According to r²SCAN, a neutral Sn vacancy (site 1 of 2) in Mg4GaSn3 [#123] (32-atom cell) has a mean outward shift of the defect site's first shell of neighbours of -0.082 Å and a largest shift of a host atom of 0.161 Å.

At the PBEsol level, a neutral Sb-on-Cu antisite defect in Gd3Cu3Sb4 [#220] (40-atom cell) shows a mean outward shift of the defect site's first shell of neighbours of 0.202 Å and a largest shift of a host atom of 0.312 Å.

According to r²SCAN, a neutral Ir vacancy in IrNiGe2Si2 [R-3m] (24-atom cell) has a mean outward shift of the defect site's first shell of neighbours of -0.076 Å and a largest shift of a host atom of 0.364 Å.

At the r²SCAN level, a neutral Ge vacancy (4-fold site) in La2HfRh4Ge3 [P-4m2] (30-atom cell) shows a mean outward shift of the defect site's first shell of neighbours of -0.081 Å and a largest shift of a host atom of 0.095 Å.

At the r²SCAN level, a neutral Ag vacancy (site 4 of 5) in Ag5Cu4 [#107] (36-atom cell) shows a mean outward shift of the defect site's first shell of neighbours of -0.084 Å and a largest shift of a host atom of 0.253 Å.

According to r²SCAN, a neutral Cd vacancy (site 4 of 4) in Cd4ZnSe2Te3 [#44] (30-atom cell) has a mean outward shift of the defect site's first shell of neighbours of -0.191 Å and a largest shift of a host atom of 0.232 Å.

At the r²SCAN level, a neutral As-on-Ga antisite defect (site 4 of 6) in Ga6NPAs4 [#8] (36-atom cell) (remark: doubtful: the result may have an error that comes from the set-up or the analysis) shows a mean outward shift of the defect site's first shell of neighbours of 0.654 Å.

According to r²SCAN, a neutral Sr-on-Mg antisite in BaSrMg2Si2 [P4mm] (24-atom cell) has a mean outward shift of the defect site's first shell of neighbours of 0.153 Å and a largest shift of a host atom of 0.168 Å.

At the r²SCAN level, a neutral In vacancy in In4N2PAs [#111] (32-atom cell) shows a mean outward shift of the defect site's first shell of neighbours of -0.173 Å and a largest shift of a host atom of 0.864 Å.

According to r²SCAN, a neutral Th vacancy in ThSi2 [P6/mmm] (24-atom cell) has a mean outward shift of the defect site's first shell of neighbours of -0.030 Å and a largest shift of a host atom of 0.037 Å.

At the r²SCAN level, a neutral Al-on-Ni antisite in FeCoNiAl [F-43m] (32-atom cell) shows a mean outward shift of the defect site's first shell of neighbours of 0.053 Å and a largest shift of a host atom of 0.088 Å.

At the r²SCAN level, a neutral Ge-on-Cu antisite defect (5-fold site) in Ca2Cu3ZnGe4 [#115] (30-atom cell) shows a mean outward shift of the defect site's first shell of neighbours of 0.113 Å and a largest shift of a host atom of 0.144 Å.

At the r²SCAN level, a neutral Sc-on-Zn antisite defect in Sc4Pd2NiZn [#166] (32-atom cell) shows a mean outward shift of the defect site's first shell of neighbours of 0.007 Å and a largest shift of a host atom of 0.121 Å.

According to r²SCAN, a neutral Hf vacancy (next to 9 Ag and 1 Pd) in Hf2PdAg3 [#99] (24-atom cell) has a mean outward shift of the defect site's first shell of neighbours of -0.083 Å and a largest shift of a host atom of 0.201 Å.

At the r²SCAN level, a neutral Pt vacancy (site 3 of 3) in Y2Pt4InGa3 [#115] (30-atom cell) shows a mean outward shift of the defect site's first shell of neighbours of -0.070 Å and a largest shift of a host atom of 0.341 Å.

According to r²SCAN, a neutral Cd-on-Zn antisite defect (site 3 of 3) in Cd3HgZn3S7 [#160] (42-atom cell) has a mean outward shift of the defect site's first shell of neighbours of 0.158 Å and a largest shift of a host atom of 0.164 Å.